Calculated properties

| Compound | Symmetry | System | Functional | Remark | Result |
|---|---|---|---|---|---|
| LiTi₃O₆ | R3 | neutral antisite lithium on the titanium sublattice (LiTi) (site 3 of 3), calculated in a cell of 40 atoms | r²SCAN | - | density of electronic states g(E) within roughly 0.4 eV on either side of the Fermi level 0.265 states/eV per atom; DOS spin polarization near EF 27.69 %; net μ_spin per cell 0.997 Bohr magnetons; max. atomic spin moment ms 0.128 Bohr magnetons |
| La₆As₂SbBi₃ | C2/m | - | PBEsol | - | V/N 32.6 Å³ per atom |
| KNaTa₂O₆ | Fm3̄m | - | rSCAN | - | calculated maximum bandgap in the neighbourhood of the Fermi energy 2.675 eV; calculated electronic gap between occupied and empty levels 2.675 eV |
| HfW₂O₈ | P3̄m1 | - | HSE06+D3 | - | V/N 16.7 Å³ per atom |
| HfPdGe | P31m | Bi substituting for Ge (next to 6 Hf and 3 Pd), 1 in 9 | r²SCAN | - | substitution energy 2.05 eV |
| EuH₂ | Pnma | (010)-oriented surface, slab thickness = 7.3 Å | PBEsol | - | max. atomic spin moment ms 6.650 Bohr magnetons |
| YScGa | Pnma | (100)-oriented surface, slab thickness = 7.6 Å | HSE06 | doubtful: the gap is so narrow that the bands may be crossed or inverted | calculated min. direct gap 0.093 eV |
| MgCd₃Te₂Se₂ | Cmm2 | - | PBEsol | - | polycrystalline longitudinal elastic wave velocity vl 3.471 km/s; transverse acoustic velocity vT in polycrystalline form 1.631 km/s; Debye temperature from elastic constants 174.5 K |